DFT results

IrSiO4 (P21) was studied in r²SCAN, where its largest atom-resolved magnetic moment equals 0.07 μB, its μ0M equals 0.02 T and its magnitude of the spin polarization at the Fermi level equals 2 %.

the scandium gallium titanium oxide Sc2GaTiO6 (Pna2_1) was studied in HSE06 (remark: the magnetic order is undecided), where its largest atom-resolved magnetic moment equals 0.66 μB, its μ0M equals 0.10 T and its FM stabilisation energy against the most favourable competing order equals 0.0 meV per magnetic atom.

SrV2O4Se2 (P4mm) was studied in r²SCAN, where its largest atom-resolved magnetic moment equals 0.83 μB, its μ0M equals 0.00 T, its magnitude of the spin polarization at the Fermi level equals 0.00 % and its FM stabilisation energy against the most favourable competing order equals -143 meV per magnetic atom.

the lithium iron nitride LiFe4N4 (I4/m) was studied in r²SCAN, where its largest atom-resolved magnetic moment equals 3.03 μB, its μ0M equals 0.00 T, its magnitude of the spin polarization at the Fermi level equals 0.00 % and its FM stabilisation energy against the most favourable competing order equals -418 meV per magnetic atom.

Within r2SCAN+rVV10, the zirconium tantalum vanadium selenide ZrTaV2Se6 (P3) (remark: the magnetic order is undecided) is found to have a largest atom-resolved magnetic moment of 2.18 μB, a μ0M of 0.01 T, a magnitude of the spin polarization at the Fermi level of 13 % and a FM stabilisation energy against the most favourable competing order of -31.5 meV per magnetic atom.

Ba2Ti5O9 (P4/mmm) was studied in PBEsol (remark: the magnetic order is undecided), where its largest atom-resolved magnetic moment equals 0.08 μB, its μ0M equals 0.02 T, its magnitude of the spin polarization at the Fermi level equals 10 % and its FM stabilisation energy against the most favourable competing order equals 1 meV per magnetic atom.

Within r2SCAN+rVV10, MnTaNb2S6 (P6322) is found to have a largest atom-resolved magnetic moment of 4.09 μB, a μ0M of 0.28 T, a magnitude of the spin polarization at the Fermi level of 54 % and a FM stabilisation energy against the most favourable competing order of 17 meV per magnetic atom.

Within r2SCAN+rVV10, the cerium niobium antimonide CeNb2Sb4 (Pbcm) is found to have a largest atom-resolved magnetic moment of 0.95 μB, a μ0M of 0.00 T, a magnitude of the spin polarization at the Fermi level of 0.00 % and a FM stabilisation energy against the most favourable competing order of -11 meV per magnetic atom.

infinite-layer NdNiO2 was studied in PBEsol (remark: 4f moments left out), where its largest atom-resolved magnetic moment equals 0.53 μB, its μ0M equals 0.00 T, its magnitude of the spin polarization at the Fermi level equals 0.00 % and its FM stabilisation energy against the most favourable competing order equals -28 meV per magnetic atom.

Within r²SCAN, the cadmium manganese sulfide CdMn2S3 (Cc) is found to have a largest atom-resolved magnetic moment of 4.14 μB, a μ0M of 0.00 T and a FM stabilisation energy against the most favourable competing order of -125 meV per magnetic atom.

Within r²SCAN, intermetallic FeGa2Sn (Pm) is found to have a largest atom-resolved magnetic moment of 2.74 μB, a μ0M of 0.36 T and a magnitude of the spin polarization at the Fermi level of 5 %.

Within r²SCAN, the cobalt rhodium silicide Co3RhSi2 (Pmn2_1) is found to have a largest atom-resolved magnetic moment of 1.58 μB, a μ0M of 0.55 T, a magnitude of the spin polarization at the Fermi level of 55 % and a FM stabilisation energy against the most favourable competing order of 9 meV per magnetic atom.